First-principles data

crystal	space group	system	method	result
monoclinic ZrTiGe2O8	P2/c	(2,2) superlattice	HSE06	formation energy from the elements -2.52 eV atom⁻¹
orthorhombic MnFeIr4Co2	Pmmm	(1,1) superlattice	HSE06	DOS within ~0.4 eV of EF 0.622 states/eV per atom; spin polarization near the Fermi level 18.42 %; maximum local spin moment 3.553 Bohr magnetons
tetragonal Hg2SeS	P-4m2	(3,3) superlattice	PBEsol	theoretical density 7.809 g/cm³; average distance from each atom to its closest neighbor 2.598 Å; lattice parameter a 4.259 Å; lattice parameter c 18.01 Å; Se–neighbour distance averaged over the 4 closest atoms 2.652 Å; S–neighbour distance averaged over the 4 closest atoms 2.561 Å
Ta5Nb5Ru2	P2/c	2 + 2 superlattice	PBEsol	average volume per atom 16.8 Å³ per atom